First-principles data

When InAlSe3 (P61) is calculated with r2SCAN+rVV10 with independent particles and HSE06's gap, the spread of the absorption onset energy E_onset between polarisations is 0.09 eV, the IPA optical dielectric constant is 6.33, the theoretical maximum solar cell efficiency for a film 500 nm thick is 6.8 % and the linear absorption coefficient at a wavelength of 589 nm is 0.00 per μm.
When TlIn5S8 (Cm) is calculated with r2SCAN+rVV10, the shear modulus of elasticity is 19 GPa and the Young modulus is 50 GPa.
When Cu2GaBS4 (I-4) is calculated with AMSET without the carriers' screening of phonons (r2SCAN's bands fitted to HSE06's, with spin-orbit coupling), the electron mobility at 600 K (AMSET) is 54 cm²/Vs, the maximum n-type power factor at 600 K (AMSET) is 24.0 μW/(cm K²), the AMSET thermopower at n = 10¹⁹ cm⁻³ and T = 600 K is -358 μV/K, the peak n-type ZT at 600 K with an assumed lattice thermal conductivity is 0.69, the second-best-axis μ_n at 600 K computed with AMSET is 63 cm²/Vs and the intrinsic electron–polar-phonon scattering rate at 600 K is 55.5 per ps.
We ran a fit to the RPA's screening (on r2SCAN's bands) on Pb2TeO5 (C2/c, monoclinic) and found that its inverse screening length μ is 1.33 Å⁻¹.
We ran Boltzmann equation in the hybrid HSE06 on barium iodate (C2/c, monoclinic) and found that its relative weight of the Wigner coherence term in κ_lat at 300 K (BTE with the HSE06 hybrid functional) is 24.31 %, its ratio of largest to smallest principal lattice thermal conductivity at 300 K from the phonon Boltzmann equation at the HSE06 level is 2.08, its lowest directional lattice thermal conductivity at 300 K from the Boltzmann transport equation with HSE06 is 0.66 W m⁻¹ K⁻¹, its mode-averaged relative phonon linewidth ⟨Γ/ω⟩ (HSE06 + BTE, 300 K) is 4.61 % and its orientation-averaged phonon thermal conductivity at 300 K calculated with the HSE06 hybrid functional is 1.03 W m⁻¹ K⁻¹.
When TlV2Cl8 (P-1, triclinic) is calculated with r2SCAN meta-GGA (remark: the magnetic order is undecided), the site magnetic moment (max.) is 1.36 Bohr magnetons, the saturation magnetisation μ_0M_s is 0.13 T and the energy of the lowest non-ferromagnetic order relative to the ferromagnetic state is 2 meV per magnetic atom.
We ran Boltzmann equation in r2SCAN+rVV10 on MgZnTe2 (P-4m2) and found that its off-diagonal share of the lattice thermal conductivity at 300 K from r2SCAN Boltzmann transport is 0.38 %, its r2SCAN Boltzmann-transport lattice thermal conductivity anisotropy (highest/lowest direction) at 300 K is 1.17, its lowest principal lattice thermal conductivity at 300 K from the phonon Boltzmann equation with r2SCAN force constants is 10.64 W m⁻¹ K⁻¹, its r2SCAN BTE mode-averaged phonon linewidth normalized by frequency at 300 K is 0.93 % and its r²SCAN+rVV10 κ_l,avg at T = 300 K is 11.8 W m⁻¹ K⁻¹.
When Hf3ZrN4 (R-3m, rhombohedral) is calculated with r2SCAN meta-GGA, the spin polarization P of the electric current (P < 0 for minority spin) is 0.00 %, the lowest plasma frequency ω_p along any direction is 7.62 eV, the maximum plasma frequency over all directions is 8.18 eV, the ρλ figure of merit is 7.9 10⁻¹⁶ Ω m², the minimum ρλ over the transport axes is 7.6 10⁻¹⁶ Ω m² and the ρλ figure of merit along the least favorable axis is 8.6 10⁻¹⁶ Ω m².
We ran r2SCAN+U on CaLaMnNbO6 (P21, monoclinic) and found that its E_form is -3.2 eV/atom.
We ran r2SCAN+rVV10 on the (0001) surface of AlSiS (R-3m) and found that its ionisation energy is 4.8 eV.
When Na2MgZr(PO4)2(SO4) (Cc) is calculated with the Bethe-Salpeter equation for an X-ray absorption spectrum (on r2SCAN's bands) (remark: at one of P's 2 sites), the BSE-calculated cross-section σ at the first peak of the phosphorus K-edge NEXAFS spectrum is 0.71 Mb.
We ran r2SCAN meta-GGA on the HfPt3 (1 0 0) surface (Pmmn, orthorhombic) and found that its surface energy γ is 1.9 J m-2.